DFT results

| formula | symmetry | case | method | remark | result |
|---|---|---|---|---|---|
| Ru(0001)/double-layer graphene coincidence interface containing W | - | one solute atom in 0.82 nm², cells matched 13:16 at the surfaces, in-plane twist 13.9°, graphene strains -1% and -1% | r2SCAN+rVV10 | the same calculation in r2SCAN missed its lab check; an idealized interface, with no sites tried inside the graphene | Rice-Wang strengthening energy per solute atom (negative if embrittling) with the solute on the graphene fracture surface 8.37 eV; change in the work of separation per area (solute on the graphene fracture surface) 1.64 J/m² |
| CH2CCH* dissociation into CH2C* and CH* on Ir(111) | - | - | rev-vdW-DF2 | not checked against measurements | reaction energy E_rxn, non-interacting separate adsorbates -0.63 eV |
| alpha-quartz silicon dioxide | P3_221 | substitutional Se impurity at the O site (Se_O), charge -1, spin 1/2, about C1 symmetry, nucleus: Se with 2 Si at 2.15 to 2.43 Å, part of the defect, 2.43 Å from the atom with the most spin | r2SCAN on HSE06 geometries | this charge is never the stable one | spin density integrated over the atom's Voronoi cell 0.220 electrons |
| clean (111) surface of copper | - | reaction HfCp(NMe2)3 → C11H22HfN3* + H* (by C-H scission; HfCp(NMe2)3 = (cyclopentadienyl)tris(dimethylamido)hafnium) at a full inhibitor layer of pyridine (bound by pyridine → C5H4N* + ½ H2; 4.7 per nm²), less one molecule per cell,, 1.48 nm² periodic slab model | r2SCAN+rVV10 | - | Bader net atomic charge of the reacting C at the saddle point 0.48 e; Bader net atomic charge of the reacting H at the saddle point -0.25 e |
| AlN(0001) surface with 3/4 ML NH2 and 1/4 ML NH3 atop Al, after substitution of F for 3.0 NH2 per nm² | - | reaction NH2(surface) + 1/2 F2(g) → F(surface) + 1/2 N2(g) + H2(g), in-plane supercell area: 1.00 nm2 | r2SCAN+rVV10 | not checked against measurements; the polar slab has an unscreened field | ΔE_r averaged over coverage from 0 to this value -3.45 eV |
| one Ne atom on freestanding N-doped porous graphene (one C₆ ring removed, N substituting for the 6 rim atoms) | - | at the saddle point for passage through the sheet | r2SCAN+rVV10 | - | maximum guest harmonic frequency in the rigid-sheet approximation 156 1/cm; wavenumber of the guest's 2nd highest vibration in the harmonic approximation (sheet immobilised) 136 1/cm |
| H interstitial in amorphous Ga-Zn-O (Ga:Zn = 2:1) | - | structure 2, 168 atoms per cell | r2SCAN | a learned potential made the glass; the activation energy is too high, to judge by measurements | minimax barrier for long-range diffusion starting at the lowest-energy site, charge state +1 1.18 eV |
| Si2ON2 | Cmc21 | Ru on Si's site | HSE06 | a further charge may be stable | most positive stable charge 1 e |